Calculated properties

Within PBEsol, the band of the umbrella of CH3 bonded to Al (2 modes per cell) at the reacting site after the step Hf-O-H* + AlMe3 → Hf-O-AlMe2* + CH4 (earlier: HfCl4 binds at O-H and loses Cl as HCl, then H2O replaces the grafted group's Cl with OH, releasing HCl (three times)) on α-cristobalite SiO2(101) with 4.9 single silanols per nm² (1.6 nm² cell) (remark: such values missed their lab check in r2SCAN+rVV10; the product may have lower forms) is found to have a harmonic freq. (intensity-weighted avg.) of 1129 1/cm.
The band of the bend of SiH bonded to three Si (6 modes per cell) at the reacting site after the step Si-H* + Mo(NtBu)2(NMe2)2 → Si-Mo(NtBu)2(NMe2)* + HNMe2 on H-terminated Si(100)-(2×1) (one H per dimer atom) (cell covering 1.2 square nanometres) was studied in r2SCAN+rVV10 (remark: the product may have lower forms), where its harmonic freq. (intensity-weighted avg.) equals 630 1/cm and its harmonic frequency with H replaced by D equals 464 1/cm.
Within r2SCAN+rVV10, the band of the Al-O stretch of O bonded to Al, C and Ga (mixed with the skeletal bend at O bonded to Al, C and Ga; one mode per cell) at the reacting site after the step O-AlMe(OiPr)* + H2O → O-Al(OH)(OiPr)* + CH4 (earlier: AlMe2(OiPr) monomer binds at O-H and loses Me as CH4) on amorphous InGaZnO4 with 6.9 OH per nm² (1.2 nm² cell) (remark: such values missed their lab check in r2SCAN+rVV10; one small patch, and a learned potential made the glass; the product may have lower forms) is found to have an ω<sub>harm</sub> of 665 1/cm and a harmonic frequency with H replaced by D of 616 1/cm.
A gain peak (mostly the antisymmetric deformation of CH3 bonded to Si; the highest in wavenumber of 3 such) in the infrared difference spectrum (after less before, reacting groups only, field normal to the surface, 20 cm-1 line width) of the step SiMe3Cl → SiMe3* + Cl* on bare α-Al2O3(0001) (1.4 nm² cell) was studied in r2SCAN+rVV10 (remark: such values missed their lab check in r2SCAN+rVV10; other bonds also changed, which the equation doesn't show; the product may have lower forms), where its ω<sub>harm</sub> equals 1501 1/cm.
A loss peak (mostly the bend of NH bonded to two Si) in the infrared difference spectrum (after less before, reacting groups only, field normal to the surface, 20 cm-1 line width) of the step N-H* + N-HfCl3* → (N)2HfCl2* + HCl (earlier: HfCl4 binds at N-H and loses Cl as HCl) on β-Si<sub>3</sub>N<sub>4</sub>(0001) with 6.0 NH<sub>2</sub>/nm² and 6.0 NH/nm² (cell covering 1.5 square nanometres) was studied in r2SCAN+rVV10 (remark: such values missed their lab check in r2SCAN+rVV10; the product may have lower forms), where its ω<sub>harm</sub> equals 1171 1/cm.